| crystal | system | method | result |
|---|---|---|---|
| initially clean Cu(100) with 7.9 Cl atoms added per nm² | recoil ejection of CuCl from the surface, kick along the outward normal to the group CuCl as a whole with ligands that it shared with its neighbours, which has 8 Cu-Cu, 1 Cu-Cl and 3 Cl-Cu bonds to the surface and whose Cu lies 1.66 Å below the highest atom, 1.01 nm² cell at 0 K, one trajectory after a recoil of 6.533 eV | r2SCAN molecular dynamics | largest slab-atom displacement at the moment the ejected CuCl comes clear 2.83 Å |
| initially bare Mo(110), then modified (added F: 3.6 per nm²) | recoil ejection of MoF from the surface, kick along the outward normal to the group MoF as a whole with ligands that it shared with its neighbours, which has 10 Mo-Mo and 2 F-Mo bonds to the surface and whose Mo lies 1.43 Å below the highest atom, 0.84 nm² cell at 0 K, one trajectory after a recoil of 9.093 eV | r2SCAN molecular dynamics | largest slab-atom displacement at the moment the ejected MoF comes clear 0.24 Å |